{"formula": "otherwise H-passivated 4H-SiC(000-1)", "case": "reaction CH3Cl(g) → CH3* + Cl* (dissociative adsorption) at two neighbouring top atoms (bare C and bare C), periodic surface cell, 0.98 nm²", "xc": "r2SCAN+rVV10", "Bader charge of the reacting Cl atom at the transition state [e]": -0.18}
{"formula": "Rh(111) with 1.0 Cl/nm² on the terrace", "case": "etch step *Rh + *Cl → RhCl(g) (the Rh is an adatom, and takes Cl from the terrace), 0.99 nm^2 surface supercell", "xc": "r2SCAN+rVV10", "remark": "its electronic state is in doubt; r2SCAN+rVV10's magnetism here may be an artefact", "Bader charge of the reacting Cl atom at the transition state [e]": -0.48}
{"formula": "clean (110) facet of Mo", "case": "reaction MoO2Cl2 → MoO2Cl* + Cl* at a full inhibitor layer of hexamethyldisilazane (bound by SiMe3(NHSiMe3) → SiC3H10N* + SiC3H9*; 1.3 per nm²), simulation cell cross-section 1.54 nm²", "xc": "r2SCAN+rVV10", "remark": "an unconfirmed saddle; the inhibitors move aside, over an unknown barrier", "Bader charge of the reacting Cl atom at the transition state [e]": -0.62}
{"formula": "NiAl(110) with 1.1 Cl per nm² on its terrace", "case": "etch step *AlCl + *Cl → AlCl2(g) (the Al is an adatom, and takes Cl from the terrace), 0.92 nm^2 surface supercell", "xc": "r2SCAN+rVV10", "Bader charge of the reacting Cl atom at the transition state [e]": -0.78}
{"formula": "hydroxylated α-Al2O3(0001) surface (15.3 bridging OH/nm²)", "case": "etch step *Al + *OH + HCl(g) + H2O(g) → *Al-Cl + H2O(g) + H2O(g) (HCl turning OH into H2O, with H2O as the proton's relay), 1.37 nm^2 surface supercell", "xc": "r2SCAN+rVV10", "remark": "the saddle covers only a later part of the step; the saddle may be that of another motion", "Bader charge of the reacting Cl atom at the transition state [e]": -0.77}
{"formula": "Ru(0001) with 4.0 Cl/nm² on the terrace", "case": "etch step *RuCl2 + *Cl → RuCl3(g) (the Ru is an adatom, and takes Cl from the terrace), 1.01 nm^2 surface supercell", "xc": "r2SCAN+rVV10", "remark": "a structure isn't fully relaxed; other bonds change too", "Bader charge of the reacting Cl atom at the transition state [e]": -0.49}
{"formula": "Nb(110) with 0.8 Cl/nm² on the terrace", "case": "etch step *NbCl + *Cl → NbCl2(g) (the Nb is an adatom, and takes Cl from the terrace), 1.23 nm^2 surface supercell", "xc": "r2SCAN+rVV10", "Bader charge of the reacting Cl atom at the transition state [e]": -0.74}
{"formula": "Ta(110) with 3.3 Cl/nm² on the terrace", "case": "etch step *TaO + *Cl → TaOCl(g) (the Ta is an adatom, and takes Cl from the terrace), 1.23 nm^2 surface supercell", "xc": "r2SCAN+rVV10", "Bader charge of the reacting Cl atom at the transition state [e]": -0.76}
{"formula": "Co(0001) with 1.2 Cl/nm² on the terrace", "case": "etch step *CoCl + *Cl → CoCl2(g) (the Co is an adatom, and takes Cl from the terrace), 0.84 nm^2 surface supercell", "xc": "r2SCAN+rVV10", "Bader charge of the reacting Cl atom at the transition state [e]": -0.59}
{"formula": "Re(0001) with 1.0 Cl per nm² on its terrace", "case": "etch step *ReCl + *Cl → ReCl2(g) (the Re is an adatom, and takes Cl from the terrace), 1.05 nm² cell", "xc": "r2SCAN+rVV10", "Bader charge of the reacting Cl atom at the transition state [e]": -0.54}
{"formula": "Pt(111) with 5.6 Cl/nm² on the terrace", "case": "etch step *PtCl3 + *Cl → PtCl4(g) (the Pt is an adatom, and takes Cl from the terrace), 1.07 nm^2 surface supercell", "xc": "r2SCAN+rVV10", "remark": "its electronic state is in doubt", "Bader charge of the reacting Cl atom at the transition state [e]": -0.33}
{"formula": "clean (110) facet of W", "case": "reaction WCl5 → WCl4* + Cl* at a full inhibitor layer of acetylacetone (enol) (bound by Hacac → C5H7O2* + ½ H2; 2.7 per nm²), simulation cell cross-section 1.48 nm²", "xc": "r2SCAN+rVV10", "Bader charge of the reacting Cl atom at the transition state [e]": -0.60}
{"formula": "bare Ir(111)", "case": "etch step HCl(g) → Cl (on 1 Ir) + H (on 1 Ir) (HCl breaking its H-Cl bond), 1.02 nm² cell", "xc": "r2SCAN+rVV10", "Bader charge of the reacting Cl atom at the transition state [e]": -0.30, "Bader charge of the reacting H atom at the transition state [e]": 0.31}